formula, symmetry, system, method, remark, result, experiment
Bh CoPt, -, at 6 GPa, LDA, -, density of states within about 0.2 eV of the Fermi level 0.994 states/eV per atom; mean Fermi velocity 3.650 10⁵ m/s; spin polarisation near the Fermi level -62.17 %; largest spin moment on one atom 1.837 μB, "CoPt (CuAuI type, P4/mmm) at ambient pressure: ordered moment 1.6 μB (for Co, ordered)"
Ti3Hf2C2N3, I4/mmm, -, LAK, -, density of states within about 0.2 eV of the Fermi level 0.345 states/eV per atom, -
TiPdSi2, Pmn21, -, GGA-PBE, -, density of states within about 0.2 eV of the Fermi level 0.434 states/eV per atom, -
FeB2, P6/mmm, "+2.4% uniaxial strain along [0001], other dimensions held", GGA-PBEsol, -, "density of states within about 0.2 eV of the Fermi level 0.782 states/eV per atom; mean Fermi velocity 2.857 10⁵ m/s; spin polarisation near the Fermi level -55.61 %; largest spin moment on one atom 0.655 μB; uniaxial stress, positive in tension 7.739 GPa", -
MnPTe3, -, "two-dimensional crystal, -1.5% biaxial strain in its plane", GGA-PBEsol, -, density of states within about 0.2 eV of the Fermi level 0.714 states/eV per atom; spin polarisation near the Fermi level -44.12 %; largest spin moment on one atom 1.713 μB, -
ZrSnSe4, -, "sheet, +2% uniaxial strain in its plane, at right angles to a shortest lattice vector, other dimensions held", GGA-PBEsol, -, "density of states within about 0.2 eV of the Fermi level 0.196 states/eV per atom; energy relative to the unstrained cell 2.621 meV/atom; uniaxial stress, positive in tension 1.045 N/m", -
Hf2Rh, I4/mcm, -, r²SCAN, -, density of states within about 0.2 eV of the Fermi level 1.102 states/eV per atom, -
LiAg3, I4/mmm, -, WC, -, density of states within about 0.2 eV of the Fermi level 0.268 states/eV per atom; mean Fermi velocity 11.05 10⁵ m/s, -
CdGe2SiTe5, P3m1, -1.6% biaxial strain in the (0001) plane, rev-vdW-DF2, -, "density of states within about 0.2 eV of the Fermi level 0.560 states/eV per atom; mean in-plane stress, positive in tension -0.667 GPa", -
FeCo3, Pm-3m, -, r²SCAN, -, density of states within about 0.2 eV of the Fermi level 0.587 states/eV per atom; spin polarisation near the Fermi level -57.91 %; largest spin moment on one atom 2.870 μB, -
BaSn2PAs, P4mm, -, rSCAN, doubtful, density of states within about 0.2 eV of the Fermi level 0.400 states/eV per atom, -
Li2PbPSb, P4mm, -, LDA, doubtful, density of states within about 0.2 eV of the Fermi level 0.365 states/eV per atom, -